First-principles data

Q: What does HSE06 give for LiPb$_{2}$BrCl$_{4}$ [C2/m]?
A: The calculated E$_{gap}$ is 4.1 eV.

Task: estimate the HSE06 result for Mn$_{4}$SiO$_{4}$(TeO$_{3}$)Br$_{2}$ [P2$_{1}$/m].
Answer: calculated E$_{gap}$ 3.8 eV

Q: What does HSE06 give for CsTm$_{5}$Te$_{8}$ [C2/m] (remark: 4f levels left out)?
A: The calculated E$_{gap}$ is 1.4 eV.

Q: What does HSE06 give for Cs$_{3}$SrMn$_{2}$Br$_{9}$ [P-3m1]?
A: The calculated E$_{gap}$ is 4.8 eV.

Task: estimate the HSE06 result for Ni3VO4(AsO4) [C2/m].
Answer: calculated E$_{gap}$ 3.9 eV

Q: What does HSE06 give for RbHgI [P4/nmm]?
A: The calculated E$_{gap}$ is 1.9 eV.

Task: estimate the HSE06 result for LiI·2H$_{2}$O [P-1].
Answer: calculated E$_{gap}$ 5.0 eV

Task: estimate the HSE06 result for Y$_{2}$Cu$_{2}$O$_{2}$TeSe [P4mm].
Answer: calculated E$_{gap}$ 2.0 eV